RPBE gives W self-diffusion along the Σ5 (310)[001] symmetric tilt grain boundary in bcc W (remark: the same calculation in r2SCAN missed its lab check) a v_W migration energy, [001] direction of 1.54 eV, a v_W migration energy, [1-30] direction of 1.72 eV, a W self-interstitial migration energy along [001] of 0.12 eV and a W self-interstitial migration energy along [1-30] of 0.73 eV.